Simulation summary

## TiCu4Al (Cmmm)
HISS+SOC results
density of states within about 0.2 eV of the Fermi level: 0.213 states/eV per atom

## InBiOTe (Cmme, no. 67), at 1.5 GPa
MACE-MPA-0 (machine-learned potential) results
remark: without LO-TO splitting
top optical phonon: 373 cm⁻¹

## AlB2 (P6/mmm, no. 191), -1% uniaxial strain along [0001]
rSCAN results
density of states within about 0.2 eV of the Fermi level: 0.113 states/eV per atom

## Ba2Sn3O8 (C2/m, no. 12), -0.75% biaxial strain in the (001) plane
SevenNet-l3i5 (machine-learned potential) results
lowest optical phonon at the zone centre (negative if imaginary): 90.72 cm⁻¹

## Pt3TeSSe4 (P3m1, no. 156), +2% biaxial strain in the (0001) plane
rVV10 results
calculated band gap: 0.00 eV

## Ba3Cd3SbAs2H3 (R3, no. 146)
r2SCAN meta-GGA results
remark: without LO-TO splitting
top optical phonon: 1054 cm⁻¹

## AuSnSb (P3m1), at 3 GPa
DFT-LDA results
calculated band gap: 0.00 eV

## ZnHgO2 (C2/c, no. 15), -4.5% biaxial strain in the (001) plane
r2SCAN meta-GGA results
remark: doubtful
static permittivity: 14.2

## TiTa3Si2 (Fmm2, no. 42), +1.5% biaxial strain in the (001) plane, other dimensions held
PET-OMat-S (machine-learned potential) results
lowest optical phonon at the zone centre (negative if imaginary): 98.19 cm⁻¹

## Sc4GaAlN6 (Amm2, no. 38)
DFT (PBEsol) results
mean electron mass: 0.28 electron masses

## ScYN2 (Pmm2, no. 25)
r2SCAN meta-GGA results
lowest optical phonon at the zone centre (negative if imaginary): 72.26 cm⁻¹

## Hf2ZrS3Se3 (P3m1, no. 156), at 0.5 GPa
rVV10 results
calculated band gap: 0.26 eV

## SrPdCu2 (R-3m), on the lattice of SrAgCu2
mBEEF results
remark: doubtful
density of states within about 0.2 eV of the Fermi level: 0.372 states/eV per atom

## AcRhH6 (R-3m)
DFT (PBEsol) results
bulk modulus: 66 GPa

## CdZn4Te5 (R3m)
r2SCAN meta-GGA results
volume: 29.9 Å³ per atom

## GeSiC (Imm2), -1.5% uniaxial strain along [100]
GFN1-xTB (tight binding) results
remark: without LO-TO splitting
top optical phonon: 582 cm⁻¹